{"compound": "SrPb4Se2S3", "space_group": "Immm", "method": "DFT-r2SCAN", "mean atomic volume [Å³ per atom]": 28.1}
{"compound": "IrAl6Si2(10-10) surface", "space_group": "P-62m", "system": "film thickness 17.3 Å", "method": "DFT (LDA)", "density of states within about 0.2 eV of the Fermi energy [states/eV per atom]": 0.230}
{"compound": "Ti2PdN", "space_group": "R-3m", "system": "neutral N vacancy, 28-atom cell", "method": "rev-vdW-DF2", "remark": "doubtful: the average over energy may be far from the value at the Fermi level itself, and can even change the other way", "density of states within about 0.4 eV of the Fermi energy [states/eV per atom]": 0.780}
{"compound": "Fe9PtPd2", "space_group": "P-3m1", "system": "(0001) surface, 19.1 Å film", "method": "DFT-PBEsol", "average nearest-neighbor distance [angstrom]": 2.572, "geometric slab thickness excluding atomic radii [angstrom]": 17.05, "closest atom–atom distance [angstrom]": 2.530}
{"compound": "Au2InGa2", "space_group": "P63/mmc", "system": "Va(In)^× center, 30 atoms per supercell, pure elements as reference", "method": "DFT-r2SCAN", "E_form [eV]": 1.62}
{"compound": "Au8Cu", "space_group": "I4/mmm", "system": "(001) surface, 7.9 Å film", "method": "DFT-r2SCAN", "average nearest-neighbor distance [angstrom]": 2.781, "geometric slab thickness excluding atomic radii [angstrom]": 5.957, "closest atom–atom distance [angstrom]": 2.659}
{"compound": "Ga6PAs5(010) surface", "space_group": "Cm", "system": "film thickness 11.9 Å", "method": "DFT-r2SCAN", "average nearest-neighbor distance [angstrom]": 2.404, "geometric slab thickness excluding atomic radii [angstrom]": 10.46, "closest atom–atom distance [angstrom]": 2.342}
{"compound": "ThBrCl", "space_group": "P21/m", "system": "S(Br) center, 1 of 8 replaced", "method": "rVV10", "density of states within about 0.4 eV of the Fermi energy [states/eV per atom]": 0.531}
{"compound": "NaTi5Se8", "space_group": "C2/m", "system": "Va(Se)^× center (site 3 of 4), 28 atoms/cell", "method": "DFT-HSE06", "density of states within about 0.4 eV of the Fermi energy [states/eV per atom]": 0.380}
{"compound": "Sc5Al3N8", "space_group": "R-3m", "method": "DFT-r2SCAN", "a-axis lattice constant [angstrom]": 3.074, "unit-cell edge length c [angstrom]": 59.85}
{"compound": "InAl2NP2", "space_group": "Imm2", "system": "neutral In vacancy, 30-atom cell", "method": "DFT-r2SCAN", "mean outward relaxation of the nearest neighbours around the defect [angstrom]": -0.186, "greatest distance moved by any host atom [angstrom]": 1.191}
{"compound": "TaNb7N5", "space_group": "Amm2", "system": "Va(Nb)^× center (site 1 of 4), 26 atoms per supercell, pure elements as reference", "method": "DFT-r2SCAN", "E_form [eV]": 2.57}
{"compound": "Au3Sn3BiSb2", "space_group": "P1", "method": "vdW-DF2", "remark": "doubtful: it includes the strain energy of another functional's geometry", "ΔH_f [eV atom⁻¹]": 0.13}
{"compound": "Ba5In2Sn", "space_group": "Fmmm", "method": "DFT-r2SCAN", "a-axis lattice constant [angstrom]": 12.73, "cell parameter along the b axis [angstrom]": 12.73, "unit-cell edge length c [angstrom]": 17.56}
{"compound": "CoPt2Ni4", "space_group": "R3m", "system": "(11-20) surface, 3.9 Å film", "method": "DFT-r2SCAN", "density of states within about 0.2 eV of the Fermi energy [states/eV per atom]": 0.945, "degree of spin polarisation around E_F [%]": -56.45, "maximum site-projected spin moment [μ_B]": 2.189}
{"compound": "Nb3W4Mo", "space_group": "P4mm", "method": "MACE-MPA-0 (machine-learned potential)", "mean atomic volume [Å³ per atom]": 16.8}
{"compound": "D019 Fe3Ge", "system": "Ni(Fe) center, 1 of 18 replaced", "method": "DFT-PBEsol", "a-axis lattice constant [angstrom]": 5.048, "unit-cell edge length c [angstrom]": 4.140, "⟨d_NN⟩ (dopant site, 12-fold coordination) [angstrom]": 2.528, "change in average atomic volume [%]": -0.227}
{"compound": "Mg3RhAl3Si2", "space_group": "P31m", "system": "Mg(Al)^× center, 54 atoms/cell", "method": "TM", "density of states within about 0.4 eV of the Fermi energy [states/eV per atom]": 0.330}
{"compound": "In2TeS4(100) surface", "space_group": "I4/m", "system": "film thickness 10.9 Å", "method": "DFT-HSE06", "calculated lowest direct bandgap [eV]": 2.488}
{"compound": "sodium tin tribromide", "space_group": "Cmc21", "method": "DFT (LDA)", "remark": "doubtful: it includes the strain energy of another functional's geometry", "ΔH_f [eV atom⁻¹]": -1.30}
{"compound": "Sc6In2N", "space_group": "Fm-3m", "system": "Va(In)^× center, 36 atoms per supercell, pure elements as reference", "method": "DFT-HSE06", "remark": "doubtful: it includes the strain energy of another functional's geometry", "E_form [eV]": 3.86}
{"compound": "Ba2In(100) surface", "space_group": "Pnma", "system": "film thickness 15.7 Å", "method": "DFT-r2SCAN", "average nearest-neighbor distance [angstrom]": 3.614, "geometric slab thickness excluding atomic radii [angstrom]": 15.66, "closest atom–atom distance [angstrom]": 3.540}
{"compound": "SrPd2Ga", "space_group": "P63/mmc", "system": "H(i)^× center, 32 atoms/cell", "method": "DFT-HSE06", "density of states within about 0.4 eV of the Fermi energy [states/eV per atom]": 0.361}
{"compound": "CrRu3", "space_group": "Imm2", "system": "(100) surface, 8.0 Å film", "method": "DFT-r2SCAN", "average nearest-neighbor distance [angstrom]": 2.417}